Calculated properties

With r2SCAN meta-GGA, we obtain for LaThNi2 (space group P21/m) an average volume of lanthanum atoms by Bader partitioning of 23.9 Å^3, an average volume of thorium atoms by Bader partitioning of 24.4 Å^3 and an average volume of nickel atoms by Bader partitioning of 20.3 Å^3.